[PBEsol] Si: the Si(001) surface with 1 B, 1 P and 3 H added, and 1 Si removed, structure 94e8c1: energy change from the start = -0.27 eV